Computed values

Formula, Space group, Theory, Remark, Result
SrY2F8, C2/m, DD-PBE0, -, median energy of the optical transitions 17.64 eV
lithium zinc nitride Li4ZnN2, C2/m, DD-r2SCANH, -, median energy of the optical transitions 6.638 eV
RaNaAgSiS4, C2, HSE12s, -, median energy of the optical transitions 7.497 eV
Sn4SeS3, Cm, mBEEF, -, median energy of the optical transitions 2.829 eV
La2BiSbO8, C2, PBEsol, -, median energy of the optical transitions 7.254 eV; energy of mixing from LaBiO4 and LaSbO4 in the C2/c structure 5.662 meV/atom
CsH2I, Pmmn, r2SCAN+rVV10, -, median energy of the optical transitions 7.952 eV
strontium calcium zirconium oxide SrCaZr2O6, Pmn21, MS0, -, median energy of the optical transitions 8.894 eV
Ca4H3F5, P-43m, LDA, -, median energy of the optical transitions 9.105 eV
tetragonal PbTiO3, -, r2SCAN, doubtful: it relaxed to a cell whose proportions differ from the given one's by over 8%, median energy of the optical transitions 6.482 eV
LiRhSe2, P-3m1, r2SCAN, -, median energy of the optical transitions 2.438 eV
Cu2GeSe3, Cmc21, r2SCAN50, -, median energy of the optical transitions 7.045 eV
strontium zirconium oxide SrZrO3, Pmc21, HSE06, -, median energy of the optical transitions 9.984 eV
Cu2HgGeTeS3, Cm, r2SCAN, -, median energy of the optical transitions 3.161 eV; energy of mixing from Cu2HgGeS4 and Cu2HgGeTe4 in the I-42m structure 29.32 meV/atom
AgGaP2Se4S2, C2, rev-vdW-DF2, -, median energy of the optical transitions 4.050 eV; energy of mixing from AgGaP2S6 and AgGaP2Se6 in the C2 structure 2.779 meV/atom
MgTeMoO6, P21212, SOGGA11, -, median energy of the optical transitions 6.904 eV
MgGa2GeN4, Amm2, HSE06, -, median energy of the optical transitions 8.788 eV
BaSrCuSb, F-43m, r2SCAN, -, median energy of the optical transitions 1.028 eV
Mg2AsSb3, Cmc21, r2SCAN, -, median energy of the optical transitions 2.103 eV
iridium phosphide IrP2, P21/c, evGW0@r2SCAN, -, median energy of the optical transitions 5.096 eV
cesium sodium copper oxide CsNa2CuO2, Fmmm, DD-RSH-CAM, -, median energy of the optical transitions 9.623 eV
HgZn4SSe4, F222, mBJ, -, median energy of the optical transitions 6.342 eV
Mg2Al3GaGe2N8, Cm, PBEsol, -, median energy of the optical transitions 7.322 eV; energy of mixing from MgGa2GeN4 and MgAl2GeN4 in the Amm2 structure 1.018 meV/atom
Mg2Hg3SSe4, Cm, HSE06, -, median energy of the optical transitions 5.040 eV
lanthanum yttrium lutetium oxide LaY3Lu4O12, Pm, PBEsol, -, median energy of the optical transitions 8.266 eV; energy of mixing from LaLuO3 and YLuO3 in the Pnma structure 5.545 meV/atom
CdSe, P42/mnm, AM05, -, median energy of the optical transitions 4.228 eV
magnesium platinum oxide MgPtO3, R3c, MN15-L, -, median energy of the optical transitions 4.499 eV
Ag2HgSiS4, Pmn21, MS0, -, median energy of the optical transitions 5.681 eV
Li4HfTi3Rh4Pb4, P-43m, EV93, -, median energy of the optical transitions 2.495 eV
BaSrLa2Cu2S6, Amm2, HSE06, -, median energy of the optical transitions 6.867 eV
In4Hf3O12, P1, r2SCAN+rVV10, -, median energy of the optical transitions 9.008 eV
Zn8SeTe7, Pmm2, PBEsol, -, median energy of the optical transitions 4.424 eV
InAgGa2S4, I4/m, HSE06, -, median energy of the optical transitions 5.068 eV